BEEF-vdW gives an atomically thin sheet of Sc₄C₂F₃ (P3̄m1) (1 monolayer) a cleavage energy of 0.22 J/m2. PBEsol predicts that Caᵢ× in CaPt₆B₂ (P3̄1m) (27-site supercell) has a density of states within about 0.4 eV of the Fermi level of 0.300 states/eV per atom. SOGGA predicts that Y₂Rh₃Si (P6₃/mmc) has a density of states within about 0.4 eV of the Fermi level of 0.518 states/eV per atom. PBEsol predicts that N_Se (4-fold site) in CsYZnSe₃ (Cmcm) (1-in-18 replacement) (remark: doubtful) has a net spin moment of the cell of 0.389 μB and a largest spin moment on one atom of 0.060 μB. PBEsol predicts that the (100) surface of Sr2ZnPAs (Cmc21) (8.4 Å film) has an electron affinity of 2.57 eV. PBEsol predicts that a (110)-oriented film of MgScAu₂ (thickness ~9 Å, Cu replacing the outermost Au atoms) has a density of states within about 0.2 eV of the Fermi level of 0.609 states/eV per atom. MACE-MPA-0+D3(BJ) (machine-learned potential) predicts that v_Te× (site 9 of 10) in MgCdZn₈Te₁₀ (P1) (40 atoms per supercell, pure elements as reference) has a formation energy of 3.11 eV. HSE06 gives Au_Pd (next to 3 Ga, 4 Pd, 3 Sc and 1 Zr) in ScZrPd₄Ga₂ (P6̄m2) (1-in-16 replacement) a substitution energy of 0.58 eV. r2SCAN gives the (010) face of RuRhPtAl₃ (Amm2) (6.2-Å-thick slab) a work function of 4.87 eV. rev-vdW-DF2 predicts that Va_V× in Hf₂V₃Rh (R3̄m) (24-site supercell) has a density of states within about 0.4 eV of the Fermi level of 1.076 states/eV per atom. r2SCAN gives the (112̄0) face of SrRuFeO₆ (P312) (10.1-Å-thick slab) an electron affinity of 5.56 eV. N12 gives the (001) face of scandium sesquiselenide (Fddd) (5.7-Å-thick slab) an electron affinity of 3.76 eV. HSE12s predicts that Ru_Fe in SrSc₂FeO₆ (R3̄) (1-in-4 replacement) has a density of states within about 0.4 eV of the Fermi level of 0.103 states/eV per atom, a spin polarisation near the Fermi level of 100 %, a net spin moment of the cell of 16 μB and a largest spin moment on one atom of 4.020 μB. HISS gives the (101) face of Nb₄Sn₃ (I4/mmm) (7.0-Å-thick slab) (remark: doubtful: it includes the strain energy of another functional's geometry) a surface energy of 1.88 J/m2. HSE06 predicts that C_N in Zr₂InN (P6₃/mmc) (1-in-8 replacement) has a density of states within about 0.4 eV of the Fermi level of 0.331 states/eV per atom. r2SCAN predicts that the (010) surface of LiCNS (Pnma) (5.4 Å film) has a surface energy of 0.17 J/m2. HSE06 predicts that Ge_In in Y₆In₂N (Fm3̄m) (1-in-8 replacement) has a density of states within about 0.4 eV of the Fermi level of 0.662 states/eV per atom. r2SCAN predicts that the (101̄0) face of Mn₅Ir (P6̄2m) (15.1-Å-thick slab) (remark: doubtful: it includes the strain energy of another functional's geometry) has a surface energy of 3.28 J/m2. PBEsol predicts that the (010) face of La₂Co₂Ge₂N (C2/m) (7.9-Å-thick slab) has a density of states within about 0.2 eV of the Fermi level of 0.806 states/eV per atom. PBEsol+DMFT gives In substituting for Ga in MnGaGe (P4/nmm) (1 in 8) a largest lasting moment of a d shell in the paramagnet of 2.668 μB and a largest instantaneous moment of a d shell of 3.068 μB. BEEF-vdW predicts that TaSi (P2₁3) has a volume of 16.0 Å³/atom. PBEsol predicts that Ag2HgGeTeS3 (P1) has a volume of 24.3 Å³/atom. r2SCAN gives the (001) face of CdHfF₆ (Fm3̄m) (8.4-Å-thick slab) an electron affinity of 4.14 eV. r2SCAN+D4 gives the (0001) face of Ag₂Al₃ (R3̄m) (10.8-Å-thick slab) a work function of 4.38 eV.